{"compound": "rutile-type chromium dioxide", "method": "r2SCAN+U", "resistivity–mean free path product along the worst axis [×10⁻¹⁶ Ω m²]": 48.2, "transport spin polarization Pt [%]": 100}
{"compound": "CaIrSn", "space_group": "P4/nmm", "system": "119Sn Mössbauer resonance", "method": "r2SCAN+rVV10", "isomeric shift of Sn referred to CaSnO₃ or SnO₂ [mm/s]": 1.67, "QS(Sn) [mm/s]": 0.31, "principal component of the electric field gradient at the tin site [×10²¹ V/m²]": -3.73, "Sn-site field-gradient asymmetry parameter": 0.00}
{"compound": "Zr₃Ir₂PdIn₂Al", "space_group": "Amm2", "system": "193Ir Mössbauer resonance", "method": "r2SCAN", "Ir Mössbauer isomer shift with respect to iridium metal [mm/s]": 1.29}
{"compound": "Fr₂Mn₃S₄", "space_group": "Ibam", "method": "r2SCAN+rVV10 shifted to the HSE06 gap", "threshold energy for direct absorption of 1 per micrometer [eV]": 3.60, "theoretical absorption onset relative to the band gap [eV]": 0.14, "threshold energy for direct absorption of 10 per micrometer [eV]": 4.04, "α_dir(589 nm) [per μm]": 0.00, "ideal solar cell efficiency η (thickness L = 0.5 μm, direct absorption) [%]": 1.0}